First-principles data

Compound & Symmetry & Theory & Result \\
\hline
Ca1 F5 Mn1 & C2/c & r2SCAN+U shifted to the HSE06 gap & refractive index at long wavelengths 1.47; electronic permittivity 2.17; refractive index at 589 nm 1.49; birefringence at long wavelengths 0.081; birefringence at 589 nm 0.085; Abbe number 53 \\
Al2 Co1 Fe1 & I4/mmm & r²SCAN & electrons per atom (filled shells, Fe 3d) 7.0; band centre from the Fermi level (filled shells, Fe 3d) -2.37 eV; electrons per atom (filled shells, Co 3d) 8.0; band centre from the Fermi level (filled shells, Co 3d) -1.99 eV; electrons per atom (filled shells, Al 3p) 2.4; band centre from the Fermi level (filled shells, Al 3p) -4.30 eV \\
Co12 Hf2 Si7 & P-6 & r²SCAN & states at the Fermi level per eV per atom of its element (Hf 5d) 0.62; states at the Fermi level per eV per atom of its element (Co 3d) 0.67; states at the Fermi level per eV per atom of its element (Si 3p) 0.18 \\
Ba1 Ir1 O6 Pt1 & P312 & r²SCAN & formation energy -1.30 eV/atom \\
Ga1 H4 K1 & P4_2/nmc & r2SCAN shifted to the HSE06 gap & refractive index at 589 nm (across c) 1.66; refractive index at 589 nm (along c) 1.65 \\
Al1 Cu2 Pd8 & C2/m & r²SCAN & colour CIELAB (L*) 83; colour CIELAB (a*) 1; colour CIELAB (b*) 4; colour CIELAB (C*) 4 \\
Ca1 In2 Sb2 & P6_3/mmc & r2SCAN+rVV10 & interband onset 1.06 eV; sunlight absorbed by an opaque piece 57 %; daylight through a 10 nm film 24 %; width of hyperbolic range 0.00 eV; mean interband ε2 from 800 to 2500 nm 1.0 \\
Ag1 Cs1 N2 O6 & C2/m & r²SCAN & formation energy -0.69 eV/atom \\